Simulation summary

Ge1 Sc2 Te4(001) surface (space group P-1), slab thickness = 12.8 Å / r²SCAN / EA: 4.66 eV
Al1 Co2 Si2 (space group P-3m1), Pt_Al, 1/6 substitution / LDA (remark: doubtful: it includes the strain energy of another functional's geometry) / energy of substitution: 1.77 eV
Cs2 I4 In1 Rb1 (space group P2/m), neutral Cs_Rb, supercell of 32 atoms / r²SCAN / mean outward displacement of first-shell atoms from the defect site: 0.100 Å / largest displacement magnitude among host-lattice atoms: 0.110 Å
TaRh2Ga (space group P4/mmm) / r²SCAN / DOS within ~0.4 eV of EF: 0.453 states/eV per atom
Pd6 Zn1 Zr1 (space group P4/mmm) / optB86b-vdW / DOS within ~0.4 eV of EF: 0.641 states/eV per atom
Ba1 Bi1 Sb1 Zn1(100) surface (space group I4/mmm), slab thickness = 11.3 Å / HISS / calculated band gap Eg: 0.00 eV
Au3 Ba2 Si1 (space group Pmm2), neutral V_Ba (next to 8 Au and 4 Si), 24-atom cell, μi = μi(pure element) / GGA-PBEsol / formation energy E_f: 3.34 eV
Cu1 La3(100) surface (space group Pnma), slab thickness = 3.5 Å / HSE / work function: 2.67 eV
cubic calcium metasilicate perovskite, Y_Ca, with 12.5% yttrium / TASK (remark: doubtful) / net μ_spin per cell: 0.333 Bohr magnetons / highest spin moment of any atom: 0.224 Bohr magnetons
Cu2 Hf1 S1 Se2 (space group P21/m) / HSE / calculated band gap Eg: 1.24 eV
As1 Se3 Tl1(100) surface (space group P21), slab thickness = 19.1 Å / HISS / ionization potential: 5.19 eV
CaWO4 (calcium tungsten oxide) (space group C2/c), Se_O, 1/16 substitution / HSE / calculated largest Eg near the Fermi energy: 3.581 eV / calculated gap between the highest occupied and lowest unoccupied levels: 3.581 eV
K1 Sc1 Se2 (space group R-3m), neutral Se_i, supercell of 28 atoms / r²SCAN / largest displacement magnitude among host-lattice atoms: 1.140 Å
FeSb4 (space group C2221), neutral Fe interstitial, 30-atom cell / GGA-PBEsol / calculated gap between the highest occupied and lowest unoccupied levels: 0.000 eV
Sc1 Zn2(10-10) surface (space group P63/mmc), slab thickness = 9.0 Å / r2SCAN+rVV10 / work function: 3.52 eV
O6 Sb1 Sr2 Tl1 (space group R-3), neutral V_Sr, 30-atom cell, μi = μi(pure element) / r²SCAN / formation energy E_f: 10.11 eV
As1 Cu1 Mg1(11-20) surface (space group P63mc), slab thickness = 8.2 Å / GGA-PBEsol / avg. NN distance rNN: 2.485 Å / height difference between the highest and lowest nuclei in the film: 6.369 Å / shortest interatomic distance d_min: 2.416 Å
Ga1 Ge1 Ni2 O6 (space group R3), Fe_Ga, 1/4 substitution / HSE / spin polarization near the Fermi level: 100 % / net μ_spin per cell: 17 Bohr magnetons
Sc6Ru5Ge (space group Immm) / r²SCAN / mean atomic volume: 16.6 A^3/atom
chalcopyrite ZnGeSb2 / MACE-MPA-0 (machine-learned potential) / bulk modulus: 48 GPa
YRu2GeSi (space group I4mm), (100) surface, 4.2 Å film / HSE / calculated band gap Eg: 0.00 eV
NdCoSb2 (space group P4/nmm), (100) surface, 4.3 Å film / mTASK (remark: doubtful) / work function: 3.77 eV
SrAu5Ga (space group I-4m2), (100) surface, 3.6 Å film / GGA-PBEsol / E_surf: 1.04 J/m2
BeCdSe2 (space group Pna21), (100) surface, 13.5 Å film / HSE / avg. NN distance rNN: 2.301 Å / height difference between the highest and lowest nuclei in the film: 11.89 Å / shortest interatomic distance d_min: 2.102 Å
Rh6 Ti5 V1(001) surface (space group Immm), slab thickness = 12.1 Å / vdW-DF3-opt1 / DOS within ~0.2 eV of EF: 0.936 states/eV per atom
BiCuO2 (space group C2/m) / r²SCAN / mean atomic volume: 17.3 A^3/atom
Ba2 Ca1 Mg3 (space group P4/mmm), Zr_Ca, with 11.1% zirconium / r²SCAN / DOS within ~0.4 eV of EF: 0.916 states/eV per atom
As2 P1 Pd8(100) surface (space group C2/m), slab thickness = 6.7 Å / r²SCAN / E_surf: 1.18 J/m2
Ru2 Ta1 Ti1 (space group Cmmm), Hf_Ti (site 2 of 2), 1/6 substitution / r²SCAN / cell length a: 6.260 Å / b-axis length: 18.75 Å / cell parameter along the c axis: 3.121 Å / mean dopant-site bond length (CN = 8): 2.724 Å / volume change per atom: 1.388 %
AlBN2 (space group P-4m2) / HSE / calculated band gap Eg: 3.90 eV
Se3 Ta2 (space group P21/m) / GAM / DOS within ~0.2 eV of EF: 0.439 states/eV per atom
B2 CoAl (space group Pm-3m) / mBEEF / DOS within ~0.4 eV of EF: 0.438 states/eV per atom